DFT results

HSE06 hybrid DFT gives N on O's site next to interstitial F in α-quartz SiO2 [P3221] (remark: N_O–F_i can rearrange into a lower defect; F_i(+1) can rearrange into a lower defect; F_i can rearrange into a lower defect) a pairing energy (positive if bound) for Fermi level at the valence band maximum of 2.18 eV. r2SCAN+U predicts that a (001) slab of BaCrF4 [No. 140] (top layer a half-occupied layer of Cr, then 2 F) has a specific surface energy of 0.5 J/m^2. r2SCAN with HSE06 band edges predicts that an Al_Ge center in BaGeTeO6 [No. 188] (remark: further charges may be stable) has a 300 K emission peak width (FWHM) for capture of a CBM electron by the 0 charge state of 0.83 eV. r2SCAN meta-GGA gives the (100) surface of ScInO3 [Pnma] (ending in 2 O over O, from the bulk band edges) an ionization energy of 6.1 eV. r2SCAN with HSE06 band edges gives interstitial O in magnesite (MgCO3) [R-3c] (remark: further charges may be stable) a (+/0) charge transition level above the VBM of 1.03 eV, a (+/0) charge transition level below the CBM of 6.14 eV, a (0/2-) charge transition level above the VBM of 3.65 eV and a (0/2-) charge transition level below the CBM of 3.51 eV. r2SCAN meta-GGA gives a (100) slab of Sc2CoAl8 [No. 123] (top layer Sc2CoAl3, then 5 Al and, on the other side, top layer 5 Al, then Sc2CoAl3) a mean E_surf of 1.64 J/m^2 and an average isotropic surface stress (positive = tensile) of 1.6 N/m. r2SCAN meta-GGA gives the (100) surface of ThGeO4 [I41/amd] (ending in O over ThGeO2) a shift of the outer O atoms toward the vacuum, relative to the slab midplane of -0.09 Å. r2SCAN meta-GGA gives the (010) surface of Ca2InNbO6 [P21/c] (ending in O over O) a shift of the outer O atoms toward the vacuum, relative to the slab midplane of -0.11 Å. r2SCAN meta-GGA gives the (101) surface of L10 MnPd [P4/mmm] (ending in MnPd over MnPd) a directionally averaged tensile surface stress of 1.3 N/m. r2SCAN with HSE06 band edges predicts that a V_O center in beta-SbO2 [No. 15] (frac. coords [0.19, 0.45, 0.68], Wyckoff symbol 8f) has a zero-phonon line for electron capture in charge state +2 of 1.76 eV, a reorganization energy for electron capture by the q = +2 defect of 1.02 eV, a mean phonon energy of the q → q − 1 electron-capture transition with q = +2 of 47 meV, a lower-bound estimate of the Huang–Rhys parameter S for electron trapping in charge state +2 of 21.8, a classical activation energy for non-radiative electron capture by a centre of charge +2 of 0.13 eV and a photoluminescence peak energy for radiative recombination of a conduction-band electron with the defect in charge state +2 of 0.73 eV. r2SCAN with HSE06 band edges predicts that Ca vacancy in SrCaNF [R3m] has a zero-phonon line for electron capture in charge state -1 of 1.55 eV, a reorganization energy for electron capture by the q = -1 defect of 0.63 eV, a mean phonon energy of the q → q − 1 electron-capture transition with q = -1 of 39 meV, a lower-bound estimate of the Huang–Rhys parameter S for electron trapping in charge state -1 of 16.0, a classical activation energy for non-radiative electron capture by a centre of charge -1 of 0.33 eV and a photoluminescence peak energy for radiative recombination of a conduction-band electron with the defect in charge state -1 of 0.92 eV. r2SCAN with HSE06 band edges predicts that a V_Tb center in alpha-Tb2S3 (4c site at fractional coordinates (0.19, 0.25, 0.5), growth optimized for forming this defect) (remark: further charges may be stable) has an E_f(q = +1, E_F = E_VBM) of 1.38 eV, an E_f(q = -1, E_F = E_VBM) of 3.17 eV and an E_f(q = -3, E_F = E_VBM) of 4.77 eV. r2SCAN with HSE06 band edges predicts that a Sb_Te center in YAlTeO6 [No. 163] (Δμ at the growth limit of lowest defect ΔH_f) (remark: further charges may be stable) has a defect formation energy at mid-gap of 0.48 eV. r2SCAN+rVV10 with HSE06 band edges gives Se vacancy in InSbSe [Cm] (site 2a at 0.89 0 0.22) (remark: further charges may be stable) a (0/-) charge transition level above the VBM of 1.38 eV and a (0/-) charge transition level below the CBM of 0.13 eV. HSE06 hybrid DFT predicts that a P_Se center in 2H-WSe2 (remark: shallow levels aren't counted) has a highest stable q of 0 e and a minimum stable charge of -1 e. r2SCAN with HSE06 band edges predicts that a V_Ga center in MgGa4O7 [No. 15] (frac. coords [0.12, 0.44, 0.71], Wyckoff symbol 8f) has a (2+/+) charge transition level above the VBM of 0.98 eV, a (2+/+) charge transition level below the CBM of 3.52 eV, a (+/0) charge transition level above the VBM of 1.51 eV, a (+/0) charge transition level below the CBM of 2.99 eV, a (0/-) charge transition level above the VBM of 1.63 eV and a (0/-) charge transition level below the CBM of 2.87 eV. r2SCAN meta-GGA predicts that a (10-11) slab of Fe3AlGe [No. 166] (top layer FeAl, then Ge) has an on-site magnetic moment μ of the outermost Fe atoms of 2.70 Bohr magnetons. r2SCAN with HSE06 band edges gives Cu vacancy in 2H-YCuO2 [P63/mmc] (in the growth that favours it most) (remark: further charges may be stable) an E_f(q = 0, E_F = E_VBM) of 1.90 eV and an E_f(q = -1, E_F = E_VBM) of 2.48 eV. r2SCAN meta-GGA gives a (110) slab of TaCr2 [No. 227] (top layer a half-occupied layer of Cr, then TaCr) a specific surface energy of 3.5 J/m^2. r2SCAN with HSE06 band edges predicts that a Mg_Ga center in BaNdGaO4 [No. 19] has a 300 K emission peak width (FWHM) for capture of a CBM electron by the 0 charge state of 0.69 eV. r2SCAN meta-GGA gives the (111) surface of LaB6 [Pm-3m] (ending in 3 B over La) a specific surface energy of 1.6 J/m^2. r2SCAN+rVV10 with HSE06 band edges predicts that a Dy_Mg center in ordered MgTe0.5S0.5 [No. 156] (at (0, 0, 0), Wyckoff 1a) (remark: further charges may be stable; 4f levels left out) has a (+/0) charge transition level above the VBM of 2.25 eV and a (+/0) charge transition level below the CBM of 0.15 eV. r2SCAN meta-GGA predicts that a (010) slab of Ti5Te [No. 65] (top layer 2 Ti, then 2 Ti) has an E_vac − E_F of 4.0 eV. HSE06 hybrid DFT gives the (210) surface of MgCd3Se4 [P-43m] (ending in Cd (out of MgCd) over half a plane of Se, half a plane of Cd and 2 Se, from the bulk band edges) an ionization energy of 6.2 eV.